Simulation summary

LAK on r²SCAN geometries run on α-Ga₂O₃:Nb (R-3c) with Nb_Ga on 3.12% of Ga sites, 1.3×10²¹ cm⁻³, neutral dopants in a periodic supercell, undoped r2SCAN lattice parameters, without SOC (remark: not checked against measurements) finished: share of the conduction band edge on Nb = 0.4 %, spin splitting of the conduction band edge (minority minus majority) = 0.020 eV